Computed values

Re interstitial in a-Ti42Si8N50, relaxed from the largest voids, mean over sites by RPBE on r2SCAN geometries (remark: not checked against measurements; a learned potential made the glass; the glass settled further at some sites) → solution energy referenced to bulk Re 1.17 eV
NNb2 (#162), point defect Rh_Nb, rich limits set by the pure elements or spontaneous vacancies, ignoring other compounds by r²SCAN (remark: not checked against measurements) → dissolution energy of Rh from bulk Rh (Nb-rich) 2.16 eV, dissolution energy of Rh from bulk Rh (N-rich) 0.58 eV